DFT results

r2SCAN+rVV10 run on non-crystalline SiO2, one H2O molecule, saddle-point configuration at one amorphous cell's bottleneck, nearest atom 2.48 Å from the bottleneck center in the gas-free matrix, minimum penetrant–matrix distance H–O 1.86 Å (remark: a learned potential made the glass; the gas only turns or shifts at the saddle; the barrier is only a lower bound for its path; one of the path's saddles is unconfirmed, so the barrier may be too low; the top is approximate, as no saddle converged) finished: total Bader charge of the molecule = 0.00 e, largest bond distance within the molecule = 0.968 Å, largest atomic displacement u_max (glass atoms only) = 0.25 Å, glass strain energy = 0.09 eV